monoclinic C$_{10}$H$_{24}$Cl$_{2}$GeP$_{2}$ (C2/c); r²SCAN+rVV10; C–H nearest-neighbor distance: 1.09 Å; C–P nearest-neighbor distance: 1.82 Å; Ge–P nearest-neighbor distance: 2.46 Å; Ge–Cl nearest-neighbor distance: 2.59 Å
SrNb2S4 (Pbcm); r2SCAN meta-GGA; Nb–S nearest-neighbor distance: 2.46 Å; Sr–S nearest-neighbor distance: 2.84 Å
Cu7Ag2Au2 (P-1); r2SCAN meta-GGA; Cu–Cu nearest-neighbor distance: 2.45 Å; Cu–Au nearest-neighbor distance: 2.57 Å; Cu–Ag nearest-neighbor distance: 2.62 Å
CsAmI6 (R-3m); r²SCAN+rVV10; Am–I nearest-neighbor distance: 2.99 Å; Cs–I nearest-neighbor distance: 3.94 Å